Simulation summary

BaSrSn (space group P4/nmm, #129) by HSE -> theoretical direct band gap 0.520 eV
AgRhSe2 (space group R3m, #160) by LDA (remark: doubtful: the gap is so narrow that the bands may be crossed or inverted) -> theoretical direct band gap 0.296 eV
CdHe2SnF6 (space group Fm-3m, #225) by r²SCAN -> frequency of the lowest Γ-point optical mode (negative values denote imaginary frequencies) 11.74 cm⁻¹, average ε_∞ 2.033, long-wavelength index of refraction (isotropic average) 1.426, optical anisotropy Δn (n_e − n_o) 0.000
half-Heusler TiPtGe, +0.75% uniaxial strain along [110] by GGA-PBEsol (remark: without LO-TO splitting) -> highest-frequency Γ mode without LO–TO splitting 247 cm⁻¹
KBaGaO3 (space group C2/m, #12) by SevenNet-0 (machine-learned potential) -> max. Γ phonon freq. (computed cell) 654.5 cm⁻¹
CuAl2-type Zr2Ni by HSE -> D(E) averaged from about 0.4 eV below to about 0.4 eV above E_F 0.748 states/eV per atom, max. Γ phonon freq. (computed cell) 204.6 cm⁻¹
CuAgAl2O4 (space group P-6m2, #187), 1 + 1 superlattice by GGA-PBEsol (remark: doubtful) -> harmonic mean of the directional hole effective masses 6.615 m_e
PrAuSn (space group P6_3mc, #186), on the lattice of PrAuGe by r²SCAN -> magnetic moment per atom 0.70 Bohr magnetons per atom
HSbS2 (space group C2/m, #12) by BEEF-vdW (remark: without LO-TO splitting) -> highest-frequency Γ mode without LO–TO splitting 2596 cm⁻¹
ZrAuGe (space group P-6m2, #187) by r²SCAN -> average volume per atom 18.3 A^3/atom
Ba2Mg3Zn (space group R-3m, #166) by r²SCAN -> ΔH_f -0.07 eV/atom
Mg3ScGaO6 (space group R3m, #160) by MACE-MPA-0 (machine-learned potential) -> elastic stiffness constant C44 55.91 GPa, Poisson's ratio (Voigt–Reuss–Hill average) 0.325, longitudinal wave speed c_L in a polycrystal 7.725 km s⁻¹, polycrystalline shear wave velocity 3.931 km s⁻¹, Debye temperature from elastic constants 574.4 K
CaAl4As4Se (space group R3m, #160) by GGA-PBEsol -> harmonic mean of the directional hole effective masses 0.297 m_e
ScPb2TaO6 (space group Amm2, #38) by GGA-PBEsol -> average volume per atom 13.6 A^3/atom
Ca4CdAs (space group P4/mmm, #123) by GGA-PBEsol (remark: without LO-TO splitting) -> highest-frequency Γ mode without LO–TO splitting 190 cm⁻¹
Ca2NI (space group P6_3/mmc, #194), at 1.5 GPa by SevenNet-0 (machine-learned potential) -> average volume per atom 22.7 A^3/atom